Cl-terminated monoclinic HfO2(-111) (2.3 terminal and 6.9 bridging Cl nm⁻²), reaction Cl* + Hf(OtBu)4 → OtBu* + HfCl(OtBu)3 (Hf(OtBu)4 = tetrakis(tert-butoxo)hafnium), 1.31 nm² supercell / r2SCAN+rVV10 (remark: this method missed its lab check on barriers; a higher saddle may lie on the way; crowded by its periodic images; includes the strain of a crowded layer) / activation energy from the adsorbed state: 2.26 eV / transition-state energy referenced to the reactants at infinite separation: 1.29 eV
TiN(100) (clean surface), reaction Mo(cht)(CO)3 → Mo(cht)(CO)2* + CO* (Mo(cht)(CO)3 = tricarbonyl(cycloheptatriene)molybdenum) at a full inhibitor layer of pyridine (bound by pyridine → C5H4N* + ½ H2; 4.5 per nm²), 1.78 nm² supercell / optB88-vdW//r2SCAN+rVV10 (remark: not checked against measurements; from a constrained structure, not a true saddle; its electronic state is in doubt) / activation energy from the adsorbed state: 6.78 eV